DFT results

Formula & Space group & System & Theory & Remark & Result \\
\hline
Pb$_3$SeO$_6$ & Cmcm, #63 & at a pressure of 1.5 GPa & r2SCAN+rVV10 & - & m$_e$* 0.52 mₑ \\
Sb$_2$Se$_2$Te & - & 2D form, +1.5% equibiaxial in-plane strain & r²SCAN & doubtful & E$_{vac}$ − E$_{VBM}$ 5.67 eV \\